Simulation summary

monoclinic ordered Rb0.5K1.5CuAs (space group Pm, monoclinic), Cu-site Zn, 1/8 substitution by r2SCAN+D3(BJ) (remark: doubtful) -> substitution energy E_sub 0.43 eV
inverse Heusler AlCoFe2, Al-site Si, 1/8 substitution by r²SCAN (remark: doubtful) -> substitution energy E_sub -0.36 eV
triclinic Al3Co6Ni2Pt (space group P-1, triclinic), Ni-site Pd, 1/4 substitution by r²SCAN (remark: doubtful) -> substitution energy E_sub -0.23 eV
orthorhombic AuRh3Zn4 (space group Pmmm, orthorhombic), Zn-site Al (next to 4 Au and 4 Rh), 1/16 substitution by HSE -> substitution energy E_sub -1.29 eV
orthorhombic Mg4SrZn (space group Pmma, orthorhombic), Mg-site Ag (next to 6 Mg, 4 Sr and 2 Zn), 1/16 substitution by OFR2 (remark: doubtful: it includes the strain energy of another functional's geometry) -> substitution energy E_sub 0.03 eV
orthorhombic ordered Sn0.625Ge0.375O (space group Pmm2, orthorhombic), Sn-site Pb (site 4 of 5), 1/10 substitution by GGA-PBEsol (remark: doubtful: it includes the strain energy of another functional's geometry) -> substitution energy E_sub 0.41 eV
orthorhombic La2NiPt3Si4 (space group C222, orthorhombic), Si-site Ge (site 2 of 3), 1/12 substitution by BEEF-vdW (remark: doubtful: it includes the strain energy of another functional's geometry) -> substitution energy E_sub 0.45 eV
monoclinic GeLi2Se4Zr (space group P2/m, monoclinic), Se-site Cl (next to 1 Ge, 3 Li and 2 Zr), 1/16 substitution by vdW-DF3-opt2 (remark: doubtful: it includes the strain energy of another functional's geometry) -> substitution energy E_sub -0.62 eV
monoclinic FeSc3Si3 (space group C2/m, monoclinic), Fe-site Co, 1/6 substitution by r²SCAN -> substitution energy E_sub -0.69 eV
KNa2VO4 (space group I-42m), Ba substituting for Na, 1 in 8 by r2SCAN+D3(BJ)-ATM -> substitution energy E_sub -0.03 eV
monoclinic Hg3Se4Tl2 (space group C2/c, monoclinic), Se-site As (site 1 of 2), 1/16 substitution by GGA-PBEsol -> substitution energy E_sub 1.33 eV
BeO (space group P42/mnm), Si substituting for Be, 1 in 16 by TPSS (remark: doubtful: it includes the strain energy of another functional's geometry) -> substitution energy E_sub 5.92 eV
monoclinic Br3LiPb (space group P2_1/m, monoclinic), Pb-site Cu, 1/6 substitution by r²SCAN -> substitution energy E_sub 2.34 eV
tetragonal HfInPd2 (space group P4/mmm, tetragonal), In-site Pb, +1.6% biaxial strain in the (001) plane (indexed on the ordered cell), 1 in 8 by SOGGA11 (remark: doubtful: it includes the strain energy of another functional's geometry) -> substitution energy E_sub 0.28 eV
ScIn5N6 (space group P31m), C substituting for N (site 2 of 3), 1 in 18 by r²SCAN -> substitution energy E_sub 3.46 eV
trigonal C4Hf2SiTi (space group P3m1, trigonal), Ti-site Ta, 1/4 substitution by BLYP (remark: doubtful: it includes the strain energy of another functional's geometry) -> substitution energy E_sub 0.35 eV
tetragonal ClHgIn (space group I4/mmm, tetragonal), In-site Pb, 1/10 substitution by rVV10 -> substitution energy E_sub 0.50 eV
orthorhombic ordered BaSe0.25Te0.75 (space group Pmmm, orthorhombic), Te-site Sb (site 2 of 2), 1/12 substitution by HSE -> substitution energy E_sub 2.72 eV
rhombohedral Ba4HfO6 (space group R-3c, rhombohedral), Ba-site La (6-fold site), 1/16 substitution by SevenNet-l3i5 (machine-learned potential) -> substitution energy E_sub -2.08 eV
RuAl6 (space group Cmcm), Co substituting for Ru, 1 in 4 by r²SCAN -> substitution energy E_sub 1.26 eV
In4AlAs3Sb2 (space group R3m), Bi substituting for Sb (next to 4 In), 1 in 8 by GGA-PBEsol -> substitution energy E_sub 0.41 eV
rhombohedral NaSSeY (space group R3m, rhombohedral), Se-site I, 1/7 substitution by PET-OMat-S (machine-learned potential) -> substitution energy E_sub 1.11 eV
TcSi (space group P213), Al substituting for Si, 1 in 16 by r2SCAN+SOC (remark: doubtful: it includes the strain energy of another functional's geometry) -> substitution energy E_sub 0.33 eV
cubic barium tin oxide, Sn-site Lu, 1/8 substitution by MACE-MPA-0 (machine-learned potential) -> substitution energy E_sub -4.16 eV
rhombohedral Ag4Al2Mg (space group R-3m, rhombohedral), Mg-site In, 1/4 substitution by r²SCAN -> substitution energy E_sub 0.85 eV
A15 PdV3 (space group Pm-3n, cubic), Pd-site W, 1/8 substitution by SevenNet-0 (machine-learned potential) -> substitution energy E_sub 0.07 eV
orthorhombic Pb4Se2SnTe3 (space group Fmm2, orthorhombic), Pb-site Bi (site 3 of 4), 1/12 substitution by GGA-PBEsol (remark: doubtful) -> substitution energy E_sub 0.92 eV
Y5Si3 (space group P63/mcm), Pd substituting for Y (15-fold site), 1 in 20 by r²SCAN (remark: doubtful: it includes the strain energy of another functional's geometry) -> substitution energy E_sub 1.51 eV
monoclinic InTa5 (space group C2/m, monoclinic), Ta-site Zr (site 1 of 3), 1/20 substitution by MACE-MPA-0 (machine-learned potential) -> substitution energy E_sub -0.25 eV
ε-indium monoselenide, In-site Ir (site 2 of 2), 1/16 substitution by DFT-LDA (remark: doubtful: it includes the strain energy of another functional's geometry) -> substitution energy E_sub 2.60 eV
tetragonal Ag2CuTaTe4 (space group P-42m, tetragonal), Cu-site Cd, 1/4 substitution by HSE (remark: doubtful: it includes the strain energy of another functional's geometry) -> substitution energy E_sub 1.39 eV
tetragonal tantalum arsenide (TaAs) (space group I4_1md, tetragonal), Ta-site Pt, 1/18 substitution by SevenNet-l3i5 (machine-learned potential) -> substitution energy E_sub 1.26 eV